crystal  case  method  result
surface-bound Ru(CH₃C(CH₂)CH₃)Cl₃ on RuAl(100) with aluminum termination  -  rev-vdW-DF2  closest Ru(ads)–Al(surf) contact 2.45 Å; closest Cl(ads)–Al(surf) contact 2.25 Å; length of the longest Ru-C bond within the adsorbed species 2.23 Å; maximum C–C bond distance in the adsorbate 1.52 Å; length of the longest Ru-Cl bond within the adsorbed species 2.67 Å
Ru(EtCp)2 adsorbed on bare α-Al2O3(0001)  coverage 0.73 per nm², intact  r2SCAN+rVV10  shortest bond length between an Ru atom of the adsorbate and an Al atom of the surface 2.96 Å; largest Ru-C bond length change upon adsorption 0.036 Å; largest change in d(C–C) from the free to the adsorbed molecule -0.014 Å; largest C-H bond length change upon adsorption 0.011 Å